Simulation summary

magnesium nickel zirconium oxide MgNiZrO<sub>4</sub> [P2<sub>1</sub>/c, monoclinic]
functional: r2SCAN+U
computed least direct gap: 3.83 eV

strontium gallium silicide Sr<sub>2</sub>Ga<sub>3</sub>Si<sub>7</sub> [C2/m, monoclinic], spin polarization neglected
functional: r2SCAN
energy of formation: -0.19 eV/atom

intermetallic NbFe<sub>2</sub> [Fd-3m, cubic], (331) face
functional: r2SCAN+rVV10
work function: 4.04 eV

Y2Cr3Sn5 [Ibam]
functional: r2SCAN
net moment: 0.00 μB/atom

intermetallic Sc<sub>2</sub>Ta<sub>3</sub>Ir<sub>5</sub> [Cmcm, orthorhombic]
functional: r2SCAN
density: 15.72 g/cm³
energy above competing phases: 92 meV/atom
cohesive energy: 7.50 eV/atom
states at Fermi level: 0.53 per eV per atom

La2FeCrO6 [P21/c]
functional: r2SCAN+U
computed least direct gap: 2.01 eV

copper gallium oxide CuGa<sub>3</sub>O<sub>5</sub> [P-3m1, trigonal]
functional: r2SCAN
net moment: 0.00 μB/atom

MgMnScO4 [R-3m]
functional: r2SCAN+U
remark: the magnetic order is undecided
net moment: 0.00 μB/atom

manganese titanium iridium oxide MnTiIrO<sub>6</sub> [P312, trigonal]
functional: r2SCAN+U
density: 6.87 g/cm³
energy above competing phases: 119 meV/atom
states at Fermi level: 0.16 per eV per atom

RhSbTeO6 [P21]
functional: r2SCAN+rVV10
volume: 12.0 Å³/atom

titanium oxide Ti<sub>4</sub>O<sub>7</sub> [P1, triclinic]
functional: r2SCAN+U, by a search for non-collinear orders
net moment with spins free to turn: 0.00 μB per formula unit

Ge2 Mg1 O6 V1 [R-3, rhombohedral], start: HSE06
functional: DFT (HSE06)
band gap of the HSE06 run from which G0W0 starts: 2.56 eV

zirconium niobium manganese silicide ZrNb<sub>3</sub>Mn<sub>6</sub>Si<sub>2</sub> [P3m1, trigonal], (10-12) face
functional: r2SCAN
surface energy: 2.44 J/m2

tin niobium fluoride SnNbF<sub>6</sub> [C2/m, monoclinic]
functional: r2SCAN+rVV10
volume: 12.8 Å³/atom

Sr7Ru2O12 [R32]
functional: r2SCAN
largest atomic moment: 1.51 μB
magnetisation: 0.00 T
lead of parallel spins over the best other order: -15 meV per magnetic atom

O9 Sb2 Sr4 [P2<sub>1</sub>/c, monoclinic]
functional: r2SCAN
energy above competing phases: 28 meV/atom